Computed values

Formula & Symmetry & System & Method & Remark & Result \\
\hline
triclinic Al6 As11 In6 Sb1 & #1 & interstitial hydrogen & the study of a defect (r²SCAN+rVV10, against HSE06's band edges) & - & E_form (mid-gap Fermi level, growth conditions favoring the defect) 1.79 eV \\
tetragonal Ba3TiO5 (barium titanium oxide) & #140 & - & DFT (PBEsol) & - & ΔHf -3.0 eV atom⁻¹ \\
orthorhombic Zn4Ta2O9 (zinc tantalum oxide) & #60 & - & r²SCAN+U, scaled to measurement & - & Eem(Mn²⁺) from r²SCAN+U 1.71 eV \\
hexagonal CsMo3As3 (cesium molybdenum arsenide) & #176 & (21-30) facet & DFT (r2SCAN) & perhaps lowered by a distortion & surface formation energy 0.0 J m⁻² \\
monoclinic As1 Ni2 Si1 & #14 & - & DFT (r2SCAN) & - & calculated VBM–CBM gap 0.0 eV \\
Al12O17 & Cm & - & DFT (r2SCAN) & - & ρ_calc 3.19 g/cc; cohesive energy per atom 6.27 eV atom⁻¹ \\
Ba2Pt3Ag8Cd6 & R-3m & (10-10) surface & DFT (r2SCAN) & - & E_vac − EF 3.7 eV \\
tetragonal Cr1 Mg3 O12 S2 & #141 & - & DFT (r2SCAN) & - & ΔHf -2.1 eV atom⁻¹ \\